Simulation summary

formula  symmetry  method  remark  highest phonon wavenumber at q = 0 (without LO–TO splitting) [cm-1]
Bi6GeTe3Se2  C2/m  PBEsol  without LO-TO splitting  141
YMn2C2  I4/mmm  MACE-MPA-0 (machine-learned potential)  without LO-TO splitting  470